## missing O atom with N added, near the boundary of amorphous Al₂O₃ on amorphous InGa₃Zn₂O₈, 0.8 Å from interface 2 on the amorphous InGa₃Zn₂O₈ side
HSE results
remark: one site in one model; the passivant doesn't stay bonded at the defect; includes a wider rearrangement of the stack; an unsure charge correction; this method missed its lab check
thermodynamic transition level ε(+5/+4) relative to the valence band maximum of amorphous InGa₃Zn₂O₈: 1.85 eV